Si: the Si(001) surface with 3 O and 1 H added, structure ead46a by r²SCAN => net change in energy since the start -0.37 eV